[r2SCAN] amorphous In-Ga-Zn oxide (In:Ga:Zn = 1:2:1), Ga atom (bonded to 4 O at 1.81 to 1.87 Å), defect-free, quenched sample 3 (remark: such values missed their lab check; a learned potential made the glass): ⁷¹Ga quadrupole coupling C_Q (eQV_zz/h) = 20.1 MHz, asymmetry parameter η of the electric field gradient tensor = 0.71
[LAK on r²SCAN geometries] amorphous In-Ga oxide (In:Ga = 1:2), Ga atom (bonded to 5 O; 3.62 Å from the defect) at interstitial H (charge -1; as a hydroxyl; nearest metals In at 2.6 Å, In at 2.7 Å, Ga at 2.9 Å, Ga at 3.0 Å and Ga at 3.2 Å) (remark: such values missed their lab check; a learned potential made the glass; metals trap two of the electrons, and in HSE06 such forms are almost never as stable as charge +1; includes a lasting rearrangement of the glass): ⁷¹Ga quadrupole coupling C_Q (eQV_zz/h) = 18.0 MHz
[LAK on r²SCAN geometries] In-Ga-Zn oxide (amorphous, 1:3:2 metal atomic ratio), Ga atom (bonded to 4 O at 1.80 to 1.93 Å), defect-free quenched configuration #2 (remark: such values missed their lab check; a learned potential made the glass): ⁷¹Ga quadrupole coupling C_Q (eQV_zz/h) = 27.3 MHz
[r2SCAN] amorphous ternary oxide containing indium and gallium in a mole ratio of 1 to 5, Ga atom (bonded to 4 O; 2.77 Å from the defect) at interstitial H (charge +1; as a hydroxyl; nearest metals Ga at 2.5 Å, Ga at 2.5 Å, Ga at 2.7 Å, Ga at 2.8 Å and Ga at 3.1 Å) (remark: such values missed their lab check; a learned potential made the glass): ⁷¹Ga quadrupole coupling C_Q (eQV_zz/h) = -14.4 MHz, asymmetry parameter η of the electric field gradient tensor = 0.33
[LAK on r²SCAN geometries] amorphous InGaZnO4 of low density (5.53 g/cm³), Ga atom (bonded to 4 O; 3.70 Å from the defect) at interstitial H (charge -1; as H on metal; nearest metals Ga at 1.5 Å, Ga at 2.5 Å, Ga at 2.6 Å, Zn at 3.2 Å and Ga at 3.4 Å) (remark: such values missed their lab check; a learned potential made the glass; usually not the lowest form at this charge; includes a lasting rearrangement of the glass): ⁷¹Ga quadrupole coupling C_Q (eQV_zz/h) = 16.8 MHz
[r2SCAN] In-Ga-Zn oxide (amorphous, 2:2:1 metal atomic ratio), Ga atom (bonded to 5 O at 1.84 to 2.05 Å), defect-free quenched configuration #7 (remark: such values missed their lab check; a learned potential made the glass): ⁷¹Ga quadrupole coupling C_Q (eQV_zz/h) = -7.7 MHz, asymmetry parameter η of the electric field gradient tensor = 0.36
[HSE06 on r²SCAN geometries] amorphous Ga2O3, Ga atom (bonded to 5 O; 2.43 Å from the defect) at interstitial H (charge +1; as a hydroxyl; nearest metals Ga at 2.3 Å, Ga at 2.4 Å, Ga at 2.5 Å, Ga at 2.7 Å and Ga at 3.1 Å) (remark: such values missed their lab check; a learned potential made the glass): ⁷¹Ga quadrupole coupling C_Q (eQV_zz/h) = 22.0 MHz
[r2SCAN] amorphous ternary oxide containing indium and gallium in a mole ratio of 1 to 1, Ga atom (bonded to 5 O; to 4 O without the defect; 2.49 Å from the defect) at interstitial H (charge -1; as a hydroxyl; nearest metals Ga at 2.5 Å, Ga at 2.5 Å, Ga at 2.5 Å, In at 2.5 Å and Ga at 3.1 Å) (remark: such values missed their lab check; a learned potential made the glass; metals trap two of the electrons, and in HSE06 such forms are almost never as stable as charge +1; includes a lasting rearrangement of the glass): ⁷¹Ga quadrupole coupling C_Q (eQV_zz/h) = 11.5 MHz, asymmetry parameter η of the electric field gradient tensor = 0.18
[r2SCAN] In-Ga-Zn oxide (amorphous, 1:4:1 metal atomic ratio), Ga atom (neighbours O at 1.83, 1.85 and 1.86 Å; H at 1.70 Å; nearest metal Ga at 2.99 Å; 1.7 Å from the defect) at an O vacancy holding one H (charge +1; as H on metal; the missing O was bonded to 1 In and 2 Ga; nearest metals Ga at 1.7 Å, Ga at 1.9 Å, In at 2.2 Å, Ga at 3.4 Å and In at 3.4 Å) (remark: such values missed their lab check; a learned potential made the glass): ⁷¹Ga quadrupole coupling C_Q (eQV_zz/h) = -25.8 MHz, asymmetry parameter η of the electric field gradient tensor = 0.70
[r2SCAN] amorphous ternary oxide containing indium and gallium in a mole ratio of 2 to 1, Ga atom (bonded to 4 O; 1.93 Å from the defect) at an O vacancy (charge 0; the missing O was bonded to 2 In and 1 Ga; nearest metals In at 1.5 Å, In at 1.8 Å, Ga at 1.9 Å, Ga at 3.5 Å and In at 3.6 Å) (remark: such values missed their lab check; a learned potential made the glass): ⁷¹Ga quadrupole coupling C_Q (eQV_zz/h) = 22.7 MHz, asymmetry parameter η of the electric field gradient tensor = 0.75
[LAK on r²SCAN geometries] amorphous In-Ga-Zn oxide (In:Ga:Zn = 1:3:6), Ga atom (bonded to 4 O at 1.86 to 1.88 Å), defect-free, quenched sample 4 (remark: such values missed their lab check; a learned potential made the glass): ⁷¹Ga quadrupole coupling C_Q (eQV_zz/h) = -8.4 MHz
[LAK on r²SCAN geometries] amorphous ternary oxide containing gallium and zinc in a mole ratio of 1 to 2, Ga atom (bonded to 4 O; 3.85 Å from the defect) at an O vacancy holding two H (charge 0; as two H on metals; the missing O was bonded to 1 Ga and 3 Zn; nearest metals Zn at 1.6 Å, Ga at 1.9 Å, Zn at 1.9 Å, Zn at 3.0 Å and Zn at 3.2 Å) (remark: such values missed their lab check; a learned potential made the glass): ⁷¹Ga quadrupole coupling C_Q (eQV_zz/h) = 12.7 MHz